Calculated properties

[LDA] RhIrLa6O14 (C2/m): density of states N(E) averaged over approximately E_F ± 0.4 eV = 0.584 states/eV per atom, spin polarisation near the Fermi level = -9.18 %, largest local magnetic moment (spin contribution) = 0.506 μ_B
[rVV10+U] VTiHf2N4 (R-3m), nitrogen-site oxygen (next to 3 Hf and 3 V), doped with 25% oxygen (remark: doubtful: the run may have ended in a false, metastable or unconverged electronic or spin state): density of states N(E) averaged over approximately E_F ± 0.4 eV = 0.521 states/eV per atom, net spin magnetic moment per cell = 0.000 μ_B, largest local magnetic moment (spin contribution) = 0.000 μ_B
[r2SCAN] La2MgSi2 (P4/mbm), lanthanum-site calcium, site fraction 1/12: density of states N(E) averaged over approximately E_F ± 0.4 eV = 0.388 states/eV per atom
[HSEsol] RhRu3La2Ge4 (P-4m2), neutral lanthanum vacancy, 30-site supercell: density of states N(E) averaged over approximately E_F ± 0.4 eV = 0.360 states/eV per atom
[HSE06] (010) Pt2La3Ge4 surface (C2/m), t_film = 8.7 Å: density of states N(E) averaged over approximately E_F ± 0.2 eV = 0.564 states/eV per atom
[HISS] Cu13Pt2 (P-1): calculated band-gap energy = 0.00 eV
[HISS] (100) PbSbO2I surface (Cmcm), t_film = 11.5 Å: valence band maximum below the vacuum level = 7.08 eV
[TASK] (010) AgLaCaTe3 surface (P2_1/m), t_film = 4.3 Å: valence band maximum below the vacuum level = 5.61 eV